Calculated properties

We ran PET-MAD, harmonic (on a structure that the potential relaxed and DFT didn't) on tetragonal ordered Zr3Hg0.5Cd0.5 (No. 123) and found that its wavenumber of the lowest-lying q = 0 optical phonon computed with an ML potential (negative for an unstable mode) is 73 cm-1, its MLIP highest zone-center phonon frequency without the non-analytical correction is 179 cm-1, its MLIP-predicted frequency of the softest cell-doubling mode (negative for an unstable mode) is 42 cm-1, its largest imaginary phonon frequency from a machine-learning potential (given as negative, 0 if none) is 0 cm-1, its MLIP maximum phonon frequency is 180 cm-1 and its average phonon frequency from a machine-learning interatomic potential is 114 cm-1.
We ran a learned potential, harmonic, on a structure that the potential relaxed and DFT didn't on RbBeVS4 (I-4) and found that its wavenumber of the lowest-lying q = 0 optical phonon computed with an ML potential (negative for an unstable mode) is 44 cm-1, its MLIP highest zone-center phonon frequency without the non-analytical correction is 634 cm-1, its MLIP-predicted frequency of the softest cell-doubling mode (negative for an unstable mode) is 36 cm-1, its largest imaginary phonon frequency from a machine-learning potential (given as negative, 0 if none) is 0 cm-1, its MLIP maximum phonon frequency is 651 cm-1 and its average phonon frequency from a machine-learning interatomic potential is 253 cm-1.